DFT results

PET-OMat-S+D3(BJ) (machine-learned potential) gives cubic Zr3SiO8 (P-43m) (+2.4% strain applied along the [110] axis) a volume of 10.7 Å³ per atom.
DFT-PBE gives cubic TaRu3 (Pm-3m) an elastic constant C44 of 175.6 GPa, a Poisson's ratio (Hill average) of 0.300, a longitudinal speed of sound in a polycrystal of 5.839 km/s, a transverse speed of sound in a polycrystal of 3.120 km/s and an elastic Debye temperature of 422.3 K.
RPBE predicts that Ga5AlP6 (Pm) (+3% biaxial strain in the (001) plane) has a hole mass (harmonic mean over directions) of 0.245 m_e.
DFT (r2SCAN) gives trigonal YAlBN3 (P3m1) (remark: without LO-TO splitting) a highest zone-center phonon of 1068 cm⁻¹.